1. ordered W0.5Mo0.5Te2 (P-6m2, #187): r²SCAN net magnetic moment 0.00 μB per atom
2. lithium titanium chloride (LiTiCl3) (R3c, #161): r2SCAN+U+rVV10 net magnetic moment 0.40 μB per atom
3. rubidium copper hafnium telluride (RbCuHfTe3) (Cmcm, #63): r²SCAN net magnetic moment 0.00 μB per atom
4. MnAlSiO5 (Pnnm, #58): r2SCAN+U net magnetic moment 0.00 μB per atom
5. Ir2RuSi (Pnma): r²SCAN net magnetic moment 0.00 μB per atom
6. Be2PO2F5 (Cm, #8): PBE net magnetic moment 0.00 μB per atom
7. intermetallic TaOs3 (P63/mmc, #194): PBE net magnetic moment 0.00 μB per atom
8. NaAg3S2 (R-3m): r²SCAN net magnetic moment 0.00 μB per atom
9. tungsten iron boride (WFeB) (Pnma, #62): PBE net magnetic moment 0.00 μB per atom
10. BaEu2Au2Sb2 (Immm): PBE net magnetic moment 1.98 μB per atom
11. Ag4Ta3SbO12 (R-3): r²SCAN net magnetic moment 0.00 μB per atom
12. CoS (P4/nmm): r2SCAN+rVV10 net magnetic moment 0.27 μB per atom
13. intermetallic GdCoSn (Pnma, #62): PBE net magnetic moment 0.00 μB per atom
14. GaSCl (I41md, #109): PBE net magnetic moment 0.00 μB per atom
15. BaCoON (P31, #144): r2SCAN+rVV10 net magnetic moment 0.00 μB per atom
16. MnAsO4 (P21/c, #14): r²SCAN net magnetic moment 0.00 μB per atom
17. double perovskite Sr2ZnIrO6 (P21/c, #14): r²SCAN net magnetic moment 0.00 μB per atom
18. Hf3Re3B2As (P-6, #174): r²SCAN net magnetic moment 0.00 μB per atom
19. magnesium thorium iodide (Mg2ThI6) (P3m1, #156): r2SCAN+rVV10 net magnetic moment 0.00 μB per atom
20. K3BAs2 (C2/c, #15): PBE net magnetic moment 0.00 μB per atom
21. Cs3NaAu4 (I-43m): r²SCAN net magnetic moment 0.00 μB per atom
22. BaBeI4 (P4/nbm): r2SCAN+rVV10 net magnetic moment 0.00 μB per atom
23. vacancy-ordered double perovskite Cs2MoCl6 (Fm-3m): PBE net magnetic moment 0.22 μB per atom
24. Fe3Ge2Sb (P6/mmm, #191): PBE net magnetic moment 0.00 μB per atom
25. strontium iron ruthenium oxide (Sr3Fe2RuO8) (P4/mmm, #123): r²SCAN net magnetic moment 0.00 μB per atom
26. cesium mercury titanium fluoride (Cs2HgTiF6) (Fm-3m, #225): r2SCAN+U net magnetic moment 0.00 μB per atom
27. AcCl2F (P63/mmc, #194): r²SCAN net magnetic moment 0.00 μB per atom
28. cesium lithium cadmium sulfide (CsLiCd2S3) (P2221, #17): r²SCAN net magnetic moment 0.00 μB per atom
29. rubidium platinum rhodium sulfide (RbPt2RhS6) (P-31m, #162): r2SCAN+rVV10 net magnetic moment 0.00 μB per atom
30. C15 HfW2 (Fd-3m, #227): r²SCAN net magnetic moment 0.00 μB per atom
31. magnesium manganese chromium selenide (MgMn2Cr2Se6) (R-3, #148): r²SCAN net magnetic moment 0.00 μB per atom
32. La2EuS4 (I-42d): r²SCAN (remark: the magnetic order is undecided) net magnetic moment 1.00 μB per atom